{"compound": "cubic Cs₂RuCl₆", "space_group": "Fm-3m", "method": "DFT-r2SCAN", "average volume per atom [Å³/atom]": 30.3}
{"compound": "cubic TaRu₃B", "space_group": "Pm-3m", "method": "DFT-r2SCAN", "average volume per atom [Å³/atom]": 13.2}
{"compound": "rhombohedral In₆Si₅", "space_group": "R-3c", "method": "DFT-r2SCAN", "average volume per atom [Å³/atom]": 23.9}
{"compound": "orthorhombic ordered AlSnSe₁.₅S₀.₅", "space_group": "Fmm2", "method": "DFT-HSE06", "N(E) within ~0.4 eV of EF [states/eV per atom]": 0.238}